DFT results

| Crystal | Symmetry | System | Method | Remark | Result |
|---|---|---|---|---|---|
| Zr<sub>3</sub>NbMg<sub>2</sub>C<sub>2</sub> (zirconium niobium magnesium carbide) | P-3m1, trigonal | P3m1 atomic arrangement with 0% mixed pairs | MACE-MPA-0 (machine-learned potential) | - | bulk modulus 74 GPa |
| Be-Hf-Sc compound Be<sub>8</sub>HfSc<sub>3</sub> | Fmmm, orthorhombic | - | r2SCAN-L | - | theoretical band gap 0.00 eV |
| Y-Ti-Rh compound Y<sub>2</sub>Ti<sub>2</sub>Rh<sub>3</sub> | R-3m, rhombohedral | in the unit cell of Y<sub>2</sub>Hf<sub>2</sub>Rh<sub>3</sub> | PBEsol | - | density of states within about 0.2 eV of the Fermi level 0.754 states/eV per atom |
| Ca<sub>2</sub>ScBiO<sub>6</sub> (calcium scandium bismuth oxide) | Fm-3m, cubic | - | RS-DDH | - | theoretical band gap 4.63 eV |
| CaMnRuSi<sub>2</sub> (calcium manganese ruthenium silicide) | I-4m2, tetragonal | 120° spin spiral | HSE06 | - | theoretical band gap 0.00 eV |
| ordered Cd<sub>0.8</sub>Zn<sub>0.2</sub>Se | I-4, tetragonal | ε<sub>biax</sub> = -3.6% in the (001) plane | HSE06 | - | strain normal to the (001) plane 4.717 % |
| full-Heusler Fe<sub>2</sub>MnSi | - | ε<sub>biax</sub> = +2% in the (001) plane | LDA | - | theoretical band gap 0.00 eV |
| MnTe<sub>2</sub> (manganese ditelluride) | Pnnm, orthorhombic | - | HSE06 | - | net moment 0.00 μB per atom |
| SnMg<sub>6</sub>SiO<sub>2</sub> | P4/mmm, tetragonal | - | r2SCAN | - | energy of formation -1.14 eV per atom |
| V<sub>2</sub>Ti<sub>2</sub>CN<sub>3</sub> | Cmmm, orthorhombic | - | LDA | doubtful: it includes the strain energy of another functional's geometry | energy of formation -1.74 eV per atom |
| CdGeTeO<sub>6</sub> | P312, trigonal | - | HSE06 | - | theoretical band gap 3.86 eV |
| Hg3SeTe2 | Cc | - | r2SCAN | - | energy of formation -0.20 eV per atom |